Calculated properties

ZnO, pair made of a silicon dopant on a zinc site and a silver dopant on a zinc site (SiZn–AgZn), charge +2, spin 1/2, about C1 symmetry, nucleus: Zn with 4 O at 1.94 to 2.13 Å, 3.39 Å from the atom with the most spin by r2SCAN on HSE06 geometries → quadrupole coupling constant of ⁶⁷Zn 20.6 MHz, integrated spin magnetization in the atom's Voronoi volume 0.007 electrons